DFT results

## MgSiO3 (amorphous), one Ar atom, at one cell's bottleneck, in a ring of 2 Mg, 4 Si and 6 O atoms, centred 1.75 Å from the nearest atom of the undisturbed glass, closest contact Ar to O 2.41 Å
rev-vdW-DF2 on r²SCAN+rVV10 geometries results
remark: not checked against measurements; a learned potential made the glass
barrier to permeation (highest point of the easiest path through the glass, relative to the free gas): 3.56 eV
barrier to diffusion (highest point of the easiest path through the glass, relative to the lowest site): 2.69 eV

## organosilicate glass (SiCOH) with one methyl group to each Si (modelled as Si22C22O33H66), one Cl2 molecule, at one cell's bottleneck, centred 1.17 Å from the nearest atom of the undisturbed glass, closest contact Cl to H 2.51 Å
PBE0-D3(BJ) on r²SCAN+rVV10 geometries results
remark: not checked against measurements; the glass is a bond-switching model; for the intact gas, which may also react with the glass; one of the path's saddles is unconfirmed, so the barrier may be too low; the top is approximate, as no saddle converged
barrier to permeation (highest point of the easiest path through the glass, relative to the free gas): 0.51 eV
barrier to diffusion (highest point of the easiest path through the glass, relative to the lowest site): 0.91 eV